DFT results

Task: estimate the PBEsol on HSE06 geometries result for As substituting for Al (AsAl) in corundum (aluminium oxide) (charge +1, spin 1/2, about C3 symmetry, nucleus: Al with 6 O at 1.85 to 1.97 Å, 3.54 Å from the atom with the most spin, mean of 3 alike) (remark: this charge is never the stable one; the isotropic part lacks core polarization).
Answer: isotropic ²⁷Al hyperfine coupling a 3.84 MHz and axial ²⁷Al hyperfine coupling b (A∥ = a + 2b) 0.62 MHz